Calculated properties

non-crystalline HfO₂ with 6.7 surface OH groups per square nanometer, reaction O-[C3H9Si]* + Y(MeCp)3 → O-Y(MeCp)2* + [C3H9Si]MeCp (Y(MeCp)3 = tris(methylcyclopentadienyl)yttrium) at a full inhibitor layer of (dimethylamino)trimethylsilane (bound by SiMe3(NMe2) + H* → SiC3H9* + C2H7N; 2.5 per nm²), 1.19 nm² cell | r²SCAN+rVV10 (remark: not checked against measurements; from a constrained structure, not a true saddle; one patch of a glass that a learned potential made) | transition-state energy referenced to the reactants at infinite separation 2.99 eV | Ea from the adsorbed state 3.89 eV
clean TiN(100), reaction 4 PC8H18O3* → P2C16H34O5* + PC8H19O3* + PC8H17O3* + H2O* at a full inhibitor layer of octylphosphonic acid (bound by OctPO3H2 → PC8H18O3* + ½ H2; 5.0 per nm²), 1.78 nm² cell | rev-vdW-DF2//r²SCAN+rVV10 (remark: r2SCAN+rVV10 missed its lab check on layers' densities and losses; other bonds change too; the products may lie far above their lowest places) | reaction energy before product desorption 1.31 eV
non-crystalline SiO₂ with 4.1 surface OH groups per square nanometer, reaction O-H* + Ru(EtCp)2 → O-Ru(EtCp)* + EtCpH (Ru(EtCp)2 = bis(ethylcyclopentadienyl)ruthenium) at a full inhibitor layer of 1,3-dimethylimidazol-2-ylidene (bound by IMe + H* → C5H9N2*; 0.7 per nm²), 1.45 nm² cell, gas at 10 Pa | transition-state theory on optB88-vdW//r²SCAN+rVV10 (remark: not checked against measurements; one patch of a glass that a learned potential made; the slab has a lower form; with estimated vibrations) | common logarithm of k_des in s⁻¹ for the volatile product at 250 °C 3.7